First-principles data

| crystal | space group | system | theory | remark | result | experimental value |
|---|---|---|---|---|---|---|
| AlIn<sub>2</sub>AsSb<sub>2</sub> | Imm2, #44 | - | LDA | without LO-TO splitting | highest optical phonon frequency at Γ 320 1/cm | - |
| Al<sub>2</sub>GeSiO<sub>7</sub> | Cm, #8 | - | GGA-PBEsol | - | D<sub>calc</sub> 3.833 g/cm3; mean distance to the closest neighbouring atom 1.705 Å; a 6.352 Å; length of lattice vector b 7.838 Å; c 4.925 Å; conventional unit-cell parameter β 109.6 deg | - |
| TaNbC2 | R-3m | -1.5% biaxial strain in the (0001) plane | GGA-PBE | - | density of states within about 0.2 eV of the Fermi energy 0.340 states/eV per atom; average band velocity magnitude at E<sub>F</sub> 7.477 10⁵ m/s; strain energy 9.890 meV atom⁻¹; avg. in-plane stress (+ = tension) -9.609 GPa | - |
| CdSnSeTe | R3m, #160 | - | PBE+D3(BJ) | - | atomic volume 32.6 Å^3/atom | - |
| indium gallium antimonide In<sub>2</sub>GaSb<sub>3</sub> | Imm2, #44 | - | SevenNet-0 (machine-learned potential) | without LO-TO splitting | highest optical phonon frequency at Γ 170 1/cm | - |
| LuNiGe3 | Cmmm | - | GGA-PBE | - | net spin moment 0.00 Bohr magnetons per atom | - |
| lanthanum yttrium scandium oxide LaYSc<sub>2</sub>O<sub>6</sub> | P4/mmm, #123 | - | revPBE | - | orientationally averaged effective hole mass (harmonic average) 0.721 m0 | - |
| mercury gallium sulfide | Aem2, #39 | - | HSE | - | theoretical band gap 2.12 eV | HgGa2S4 (defect chalcopyrite, I-4): band gap = 2.84 eV (298 K) |
| delta-titanium(III) nitride | - | -3% (001) biaxial strain | LDA | - | density of states within about 0.2 eV of the Fermi energy 0.363 states/eV per atom; average band velocity magnitude at E<sub>F</sub> 7.879 10⁵ m/s; strain energy 44.84 meV atom⁻¹; avg. in-plane stress (+ = tension) -28.32 GPa | - |
| diamond-cubic germanium | - | at p = 1.5 GPa | PBE0 | - | theoretical band gap 1.41 eV | - |
| MnPTe<sub>3</sub> | - | free-standing 2D crystal, biaxial strain ε<sub>∥</sub> = -1.5% | LDA | - | net spin moment 0.31 Bohr magnetons per atom | - |
| Al<sub>3</sub>ScB<sub>2</sub>N<sub>6</sub> | P3m1, #156 | - | rev-vdW-DF2 | - | D<sub>calc</sub> 3.327 g/cm3; mean distance to the closest neighbouring atom 1.748 Å; a 2.994 Å; c 14.89 Å; avg. NN distance at the Sc site (3 neighbors) 1.988 Å | - |
| potassium iodide | P6<sub>3</sub>/mmc, #194 | at p = 3 GPa | GW (G₀W₀@PBE) | - | theoretical band gap 6.08 eV | KI (B1 (NaCl-type), Fm-3m) at ambient pressure: band gap = 6.2 eV |
| intermetallic RuCo | R-3m, #166 | - | r²SCAN | not the ground state | density of states within about 0.2 eV of the Fermi energy 0.994 states/eV per atom; average band velocity magnitude at E<sub>F</sub> 4.351 10⁵ m/s; DOS spin polarization near E<sub>F</sub> 7.66 %; largest local magnetic moment (spin contribution) 2.007 μB | - |
| Hf<sub>2</sub>SiGeTe<sub>8</sub> | Pmmm, #47 | - | r²SCAN | - | heat of formation -0.27 eV per atom | - |
| B<sub>2</sub>AsSb | P-4m2, #115 | - | GGA-PBEsol | - | atomic volume 15.7 Å^3/atom | - |